| crystal | space group | method | result |
|---|---|---|---|
| LaN2 | C2/c | DFT-PBE | crystal density 6.23 g/cm^3; atomisation energy per atom 5.80 eV per atom; electronic DOS g(EF) 0.53 per eV per atom |
| La2Pt2Sb | P4/mbm | DFT-r2SCAN | crystal density 10.58 g/cm^3; energy relative to competing phases 65 meV atom⁻¹; atomisation energy per atom 5.60 eV per atom; electronic DOS g(EF) 0.59 per eV per atom |
| WB12 | Fm-3m | DFT-PBE | crystal density 5.29 g/cm^3; energy relative to competing phases 288 meV atom⁻¹; atomisation energy per atom 6.20 eV per atom; electronic DOS g(EF) 0.23 per eV per atom |
| Li3InGe2 | I41/amd | DFT-r2SCAN | crystal density 4.55 g/cm^3; energy relative to competing phases 85 meV atom⁻¹; atomisation energy per atom 2.75 eV per atom; electronic DOS g(EF) 0.25 per eV per atom |
| TeOF2 | P41 | r2SCAN+rVV10 | crystal density 4.82 g/cm^3; atomisation energy per atom 3.59 eV per atom |
| CoSnO3 | R3c | DFT-r2SCAN | crystal density 6.69 g/cm^3; energy relative to competing phases 66 meV atom⁻¹; atomisation energy per atom 4.83 eV per atom |
| YAgGe | P-62m | DFT-PBE | crystal density 7.12 g/cm^3; energy relative to competing phases -77 meV atom⁻¹; atomisation energy per atom 4.16 eV per atom; electronic DOS g(EF) 0.13 per eV per atom |
| ZrNbGe | I4/mmm | DFT-r2SCAN | crystal density 7.63 g/cm^3; atomisation energy per atom 6.11 eV per atom; electronic DOS g(EF) 0.45 per eV per atom |
| Rh3Be5 | I4/mmm | DFT-PBE | crystal density 7.19 g/cm^3; energy relative to competing phases -4 meV atom⁻¹; atomisation energy per atom 5.01 eV per atom; electronic DOS g(EF) 0.21 per eV per atom |
| NiPd2Cu | P4/nmm | DFT-r2SCAN | crystal density 10.55 g/cm^3; atomisation energy per atom 4.17 eV per atom |
| LiMoO2 | C2/c | DFT-r2SCAN | crystal density 6.14 g/cm^3; energy relative to competing phases 116 meV atom⁻¹; atomisation energy per atom 5.21 eV per atom |
| CoMnFeO3F | Pnma | r2SCAN+U | crystal density 4.87 g/cm^3 |
| MnCo6 | R-3 | DFT-r2SCAN | crystal density 8.61 g/cm^3; atomisation energy per atom 4.50 eV per atom; electronic DOS g(EF) 0.76 per eV per atom |
| CrWF6 | R-3 | r2SCAN+U | crystal density 5.62 g/cm^3; energy relative to competing phases -9 meV atom⁻¹ |
| NiMn2N2 | I4/mmm | DFT-r2SCAN | crystal density 6.72 g/cm^3; energy relative to competing phases -3 meV atom⁻¹; atomisation energy per atom 4.61 eV per atom; electronic DOS g(EF) 0.32 per eV per atom |
| TiV2S4 | C2/m | DFT-r2SCAN | crystal density 3.86 g/cm^3; energy relative to competing phases 33 meV atom⁻¹; atomisation energy per atom 5.09 eV per atom; electronic DOS g(EF) 0.20 per eV per atom |
| KNaLaNbO5 | P4/nmm | DFT-r2SCAN | crystal density 4.47 g/cm^3; energy relative to competing phases -23 meV atom⁻¹; atomisation energy per atom 5.87 eV per atom |
| CsTl4Cl5 | R-3m | DFT-r2SCAN | crystal density 5.39 g/cm^3; energy relative to competing phases 29 meV atom⁻¹; atomisation energy per atom 2.91 eV per atom |
| NaY2InS4 | P2/m | r2SCAN+rVV10 | crystal density 3.81 g/cm^3; energy relative to competing phases 61 meV atom⁻¹; atomisation energy per atom 4.96 eV per atom |
| CuMoF6 | P-1 | r2SCAN+U | crystal density 4.40 g/cm^3; energy relative to competing phases -25 meV atom⁻¹ |
| LiCdInF6 | P-31c | DFT-r2SCAN | crystal density 4.93 g/cm^3; energy relative to competing phases 90 meV atom⁻¹; atomisation energy per atom 3.85 eV per atom |
| Sr2Ge5N8 | P1 | DFT-r2SCAN | crystal density 4.97 g/cm^3; atomisation energy per atom 4.50 eV per atom |
| K2CdPb | Cmcm | DFT-r2SCAN | crystal density 4.26 g/cm^3; energy relative to competing phases -55 meV atom⁻¹; atomisation energy per atom 1.67 eV per atom |
| Fe2Co2Ge | R-3m | DFT-r2SCAN | crystal density 8.63 g/cm^3; energy relative to competing phases 54 meV atom⁻¹; atomisation energy per atom 4.66 eV per atom; electronic DOS g(EF) 0.44 per eV per atom |